Calculated properties

| compound | case | theory | intrinsic atomic orbital charge on Ce [e] | mean intrinsic atomic orbital charge per malonate ligand [e] | mean intrinsic atomic orbital charge per water ligand [e] | intrinsic atomic orbital charge on the most positive H [e] | spin population on Ce |
|---|---|---|---|---|---|---|---|
| [Ce(C3H2O4)3(H2O)2]3- (solvent: water) | distorted square antiprismatic, doublet, ligand bound by 6 carboxyl O; ligand, in any protonation state: malonate | ωB97M-V/SMD//B3LYP-D4 with no outer waters | 1.34 | -1.51 | 0.10 | 0.422 | 1.01 |